Computed values

Calculations on an Au-for-Rh substitution (Au_Rh) in Mn1 Rh1 Si1 (Pnma, No. 62) (1-in-8 replacement) with HSE yield an electronic density of states near the Fermi level (within about 0.4 eV) of 0.271 states/eV per atom, a DOS spin polarization near EF of -4.76 %, a net μ_spin per cell of 32.74 μ_B and a maximum site-projected spin moment of 4.237 μ_B.

With rVV10, we obtain for a neutral Mo vacancy (site 1 of 3) in Mo3VSe4Te4 (P3m1) (36-atom cell) (remark: doubtful: the moment doesn't fit the electron count, so bands are partly filled on this k-mesh) an electronic density of states near the Fermi level (within about 0.4 eV) of 0.431 states/eV per atom, a DOS spin polarization near EF of -6.46 %, a net μ_spin per cell of 2.706 μ_B and a maximum site-projected spin moment of 0.882 μ_B.

Calculations on Co1 Pt2 Zr1 (P4/mmm, No. 123) with r²SCAN yield an electronic density of states near the Fermi level (within about 0.4 eV) of 0.397 states/eV per atom, a DOS spin polarization near EF of -55.76 % and a maximum site-projected spin moment of 1.341 μ_B.

With GGA-PBEsol, we obtain for In substituting for Sn in PtPd9Sn2 (P4/mmm) (1 in 4) an electronic density of states near the Fermi level (within about 0.4 eV) of 0.953 states/eV per atom.

With vdW-DF-C09, we obtain for Zr3Ir2NiZn2Ga (Cm) an electronic density of states near the Fermi level (within about 0.4 eV) of 0.633 states/eV per atom.

Calculations on Ca1 P2 Ru2 (I4/mmm, No. 139) with HSE yield an electronic density of states near the Fermi level (within about 0.4 eV) of 0.221 states/eV per atom.

Calculations on In2 Mg1 P2 (P63/mmc, No. 194) with r²SCAN+SOC yield an electronic density of states near the Fermi level (within about 0.4 eV) of 0.043 states/eV per atom.

With GGA-PBEsol, we obtain for a Zr-for-Ta substitution (Zr_Ta) (next to 12 Co, 3 Ta and 1 Ti) in Co8 Nb1 Ta2 Ti1 (Cm, No. 8) (1-in-6 replacement) (remark: doubtful: it relaxed to a cell whose proportions differ from the given one's by over 8%) an electronic density of states near the Fermi level (within about 0.4 eV) of 1.395 states/eV per atom, a DOS spin polarization near EF of -5.69 %, a net μ_spin per cell of 3.806 μ_B and a maximum site-projected spin moment of 0.226 μ_B.